Simulation summary

As₃Cu₄GeSr₂ [P4̄m2], neutral Ge antisite on the As site (5-fold site), 30-atom cell, μi = μi(pure element) by N12 (remark: doubtful: it includes the strain energy of another functional's geometry) => formation energy 0.7 eV
Cd₃Hg₃SeTe₅ [P3m1], neutral Se self-interstitial, 36-atom cell, μi = μi(pure element) by r2SCAN => formation energy 0.6 eV
Pb₃Se₂SnTe₂ [P4mm], neutral Te vacancy (next to 6 Pb), 32-atom cell, μi = μi(pure element) by TM (remark: doubtful: it includes the strain energy of another functional's geometry) => formation energy 1.9 eV
PdCuSn [I4/mmm], neutral Sn-on-Cu antisite, 30-atom cell, from the pure elements by SevenNet-0 (machine-learned potential) => formation energy 0.2 eV
AuCu₁₄Zn [Amm2], neutral interstitial N atom, 48-atom cell, μi = μi(pure element) by LDA (remark: doubtful: it includes the strain energy of another functional's geometry) => formation energy 0.3 eV
ordered Sc₀.₁₂₅In₀.₁₂₅Al₀.₇₅N [P3m1], neutral N vacancy (site 1 of 8), 64-atom cell, μi = μi(pure element) by r2SCAN => formation energy 6.1 eV
ordered InAs₀.₄Sb₀.₆ [Cm], neutral In antisite on the Sb site (site 1 of 2), 30-atom cell, μi = μi(pure element) by MACE-MPA-0 (machine-learned potential) => formation energy 0.9 eV
AlCu₂Ti [P4mm], neutral Ti vacancy (site 2 of 3), 48-atom cell, μi = μi(pure element) by r2SCAN (remark: doubtful) => formation energy 3.5 eV
AlPd₂Y [P6₃/mmc], neutral Y antisite on the Al site, 32-atom cell, μi = μi(pure element) by rMS-RPBEl (remark: doubtful: it includes the strain energy of another functional's geometry) => formation energy 1.2 eV
Ag₃Sn [P6₃/mmc], neutral interstitial N atom, 24-atom host supercell, Sn-rich regime by PET-MAD-S 1.6 (machine-learned potential) => formation energy 2.4 eV
As₂GaIn₅P₄ [P4̄m2], neutral As vacancy, 24-atom cell, μi = μi(pure element) by r2SCAN => formation energy 2.6 eV
AsRh₆Sn₃Sr [P6̄m2], neutral Sr self-interstitial, 33-atom cell, μi = μi(pure element) by MS0 (remark: doubtful: it includes the strain energy of another functional's geometry) => formation energy 5.1 eV